{"compound": "Li2Ca2SiTe", "space_group": "P2_1/c, monoclinic", "method": "DFT (r2SCAN)", "density [g/cm³]": 3.00, "cohesive energy [eV/atom]": 3.28}
{"compound": "TiSi6(BH4)4F24", "space_group": "I222, orthorhombic", "method": "r2SCAN+rVV10", "density [g/cm³]": 1.89, "energy above competing phases [meV/atom]": 29, "cohesive energy [eV/atom]": 4.33}